DFT results

We ran r2SCAN on monoclinic MgCd₂BeSe₄ (space group Pm, #6) and found that its average volume per atom is 25 Å³ per atom.
We ran r2SCAN on cubic NbCoPb (space group F4̄3m, #216) and found that its theoretical density is 10.95 g cm⁻³, its average nearest-neighbor distance is 2.606 angstrom, its lattice constant a is 6.017 angstrom and its average of the 8 shortest interatomic distances from the Co site is 2.606 angstrom.
When rhombohedral V₂Ag₂C (space group R3̄m, #166) is calculated with r2SCAN (remark: doubtful), the λe-ph is 0.634.
We ran HLE17 on SrZnO2 (space group R-3m) and found that its CBM effective mass is 0.62 m₀.
When trigonal RbInSbH (space group P3m1, #156) is calculated with SevenNet-0+D3(BJ) (machine-learned potential), the shear modulus (VRH average) is 6.81 GPa, the E_VRH is 17.89 GPa, the single-crystal elastic constant C11 is 32.23 GPa, the single-crystal elastic constant C12 is 13.13 GPa, the single-crystal elastic constant C13 is 11.29 GPa and the single-crystal elastic constant C33 is 16.88 GPa.
When YRuIrGa2 (space group I-4m2) is calculated with PET-OMat-S (machine-learned potential), the lowest optical phonon frequency at Γ (imaginary shown as negative) is 83.22 cm^-1.
When YIn3GaN5 (space group R3m) is calculated with PET-OMAD-S (machine-learned potential), the lowest optical phonon frequency at Γ (imaginary shown as negative) is 40.52 cm^-1.
We ran HSE06 on monoclinic ZnGaSbS (space group Cm, #8) and found that its theoretical VBM–CBM gap is 0.6 eV.